Computed values

[rigid-ion Morse (force field)] ordered Mg0.4Zn0.6O in Imm2, no. 44, -1% biaxial strain in the (010) plane: volume = 12 Å³ per atom
[LAK] PtNi3Al4 in Cmmm, no. 65: theoretical band gap = 0.0 eV
[SevenNet-l3i5 (machine-learned potential)] Pd2Ni2GeSi in P-6 (remark: without LO-TO splitting): highest zone-center phonon frequency = 369 cm⁻¹
[RPBE] NbPtNi in Imm2, no. 44: formation energy = -0.5 eV per atom
[r2SCAN] SrCr2As2 in I4/mmm, no. 139 (remark: doubtful: it relaxed to a cell whose proportions differ from the given one's by over 8%): net magnetic moment = 0.0 μB per atom
[r²SCAN+D3(BJ)] Cs2AuPBr6 in P4/mmm (remark: doubtful: the k-mesh, or the interpolation on it, may be too coarse): density of states within about 0.2 eV of the Fermi level = 0.130 states/eV per atom
[r2SCAN] NbTi3O8 in C2/m, no. 12, -2.4% biaxial strain in the (100) plane: volume = 11 Å³ per atom
[PBE] ScTaC2 in R-3m, no. 166: formation energy = -0.8 eV per atom
[PBE] ordered CdS0.25Se0.5Te0.25 in Pm, no. 6, -0.75% uniaxial strain along [010] (remark: doubtful: the gap is so narrow that the bands may be inverted): hole mass (harmonic mean over directions) = 0.126 m_e
[r2SCAN] Nb3Co3GeSi2 in P-6, no. 174: density of states within about 0.2 eV of the Fermi level = 0.597 states/eV per atom, spin polarisation near the Fermi level = 17.87 %, largest spin moment on one atom = 0.651 μB
[RPBE] Mg2TiGeO6 in R3, no. 146, +3.6% biaxial strain in the (0001) plane, other dimensions held (remark: doubtful): hole mass (harmonic mean over directions) = 1.246 m_e
[revPBE] ordered Mg0.5Zn0.5SnO3 in Cm, no. 8 (remark: doubtful: it includes the strain energy of another functional's geometry): formation energy = -1.6 eV per atom
[PBE] ordered Sn0.5Si0.5O2 in Cmmm, no. 65, -3% biaxial strain in the (001) plane: energy relative to the unstrained cell = 23.65 meV/atom, mean in-plane stress, positive in tension = -13.00 GPa
[PBE] La6Co12PdZn4 in Im-3m, no. 229: net magnetic moment = 0.4 μB per atom
[PBE] LaYS3 in P3m1 (remark: doubtful): static dielectric constant = 21
[PET-OMat-S (machine-learned potential)] AgAl2NbCo8 in P3m1, no. 156: lowest optical phonon at the zone centre (negative if imaginary) = 54.68 cm⁻¹
[LDA] VTa in R-3m: density of states within about 0.2 eV of the Fermi level = 1.803 states/eV per atom, mean Fermi velocity = 3.672 10⁵ m/s
[GLLB-SC] arsenopyrite-type RuSbS, +0.75% uniaxial strain along [010]: theoretical smallest direct gap = 1.529 eV
[PBEsol] SnPt2S2Te3Se, atomically thin sheet, +2.4% uniaxial strain along a shortest lattice vector (remark: doubtful): electron affinity = 4.2 eV
[PET-OMAD-S+D3(BJ) (machine-learned potential)] ordered Sn0.5Ge0.5N in Ima2, no. 46, -0.5% biaxial strain in the (001) plane: volume = 13 Å³ per atom
[PBE+D3(BJ)] H2Sb2TiO6 in P-3m1, no. 164: formation energy = -1.2 eV per atom
[PBE] TiSi2O6 in C2: hole mass (harmonic mean over directions) = 2.672 m_e
[PET-MAD-S 1.6 (machine-learned potential)] NbMoN2 in P-3m1, no. 164: lowest optical phonon at the zone centre (negative if imaginary) = 162.8 cm⁻¹
[PET-OMat-S (machine-learned potential)] NiSnP2O8 in C2/m, no. 12: bulk modulus = 84 GPa